Simulation summary

PW91 predicts that Ga_Te (q = 0) in a sheet of GaTe (supercell size: 36 atoms) (remark: doubtful) has a workfunction of 4.59 eV.
LAK predicts that Va_Si (q = 0) (site 4 of 5) in Si5C in #12 (24-atom simulation cell, C-rich chemical potentials) (remark: doubtful: it includes the strain energy of another functional's geometry) has a formation energy of 3.17 eV.
PW91 gives the (110) surface plane of Al2CuCo in #123 (4.0-Å-thick slab) a DOS within ~0.2 eV of EF of 0.659 states/eV per atom, a spin polarisation near the Fermi level of -32.71 % and a maximum site-projected spin moment of 0.741 Bohr magnetons.
MACE-MPA-0 (machine-learned potential) gives the (110) surface plane of L21 SnCo2V (4.2-Å-thick slab) a surface energy γ of 1.29 J m⁻².
MS2 gives the (010) surface plane of HfZrO4 in #11 (3.4-Å-thick slab) an ionization potential of 7.37 eV.
SevenNet-l3i5 (machine-learned potential) gives ZrHfCN in #156 a ΔHf of -1.26 eV per atom.
SevenNet-l3i5 (machine-learned potential) predicts that the (010) surface plane of AlGaInP3 in #44 (8.0-Å-thick slab) has a surface energy γ of 0.71 J m⁻².
DFT-LDA predicts that Va_B (q = 0) (site 1 of 3) in AlB3N2P2 in #8 (supercell size: 32 atoms) has a total spin moment per cell of 1 Bohr magnetons and a maximum site-projected spin moment of 0.234 Bohr magnetons.
PBE+D3(BJ) gives Hf2N2ClBr in #160 an average volume per atom of 17.5 Å³/atom.
PBE+D3(BJ) gives the (001) surface plane of tetragonal gamma-AlLiO2 (9.4-Å-thick slab) (remark: doubtful: it includes the strain energy of another functional's geometry) a surface energy γ of 1.87 J m⁻².
PBE+D3 predicts that the (11-20) surface plane of Cd2CaP2 in #164 (6.4-Å-thick slab) (remark: doubtful: it includes the strain energy of another functional's geometry) has a surface energy γ of 1.07 J m⁻².
r2SCAN meta-GGA predicts that the (100) surface plane of CrCS in #31 (5.8-Å-thick slab) (remark: doubtful: the cells may differ in a second way, such as a distortion that only some of them made, so their differences needn't come from the stated change) has a workfunction of 5.14 eV.
r2SCAN+D3(BJ) gives Li8H6O6BrCl in #6 a directionally averaged hole effective mass (harmonic mean) of 3.496 m_e.
GGA-PBE gives Va_Ga (q = 0) in GaInAsSb in #160 (supercell size: 28 atoms) an avg. 1NN radial relaxation around the defect (+ outward, − inward) of -0.174 Å and a largest displacement magnitude among host-lattice atoms of 0.627 Å.
r2SCAN+D3(BJ)-ATM predicts that the (100) surface plane of rutile-type MgH2 (6.7-Å-thick slab) has an ionization potential of 6.23 eV.
GGA-PBEsol predicts that RuCo in #123 has a DOS within ~0.4 eV of EF of 1.438 states/eV per atom and a spin polarisation near the Fermi level of 3.68 %.
GGA-PBE predicts that a (11-20) film of TaN (~7 Å thick) has a DOS within ~0.2 eV of EF of 0.522 states/eV per atom.
revPBE predicts that the (010) surface plane of Ni2GeSi in #26 (11.5-Å-thick slab) has a calculated energy band gap of 0.00 eV.
GGA-PBEsol gives the (100) surface of TaNbP2 in Imm2 (8.3 Å film) a mean nearest-neighbour distance of 2.458 Å, a geometric slab thickness excluding atomic radii of 6.620 Å and a closest atom–atom distance of 2.373 Å.
GGA-PBEsol predicts that AlTi2YN4 in #111 has an average volume per atom of 12.8 Å³/atom.
GGA-PBE predicts that the (100) surface plane of D022 Ga3Nb (7.7-Å-thick slab) has a mean nearest-neighbour distance of 2.693 Å, a geometric slab thickness excluding atomic radii of 6.088 Å and a closest atom–atom distance of 2.637 Å.
GGA-PBEsol predicts that the (001) surface plane of PtGe2 in #58 (5.8-Å-thick slab) has a DOS within ~0.2 eV of EF of 0.507 states/eV per atom.
PBE+D3(BJ) gives Ti_i (q = 0) in 1T-TiS2 in #164 (+3% biaxial strain in the (0001) plane, 27-atom supercell) a largest displacement magnitude among host-lattice atoms of 0.122 Å.
GGA-PBE gives the (11-20) surface of ZnTe in P6422 (7.8 Å film) (remark: doubtful: it includes the strain energy of another functional's geometry) a surface energy γ of 0.47 J m⁻². Experimentally, ZnTe (F-43m) has a surface energy of 0.56 J/m² ((110) face, fracture energy, fracture experiments).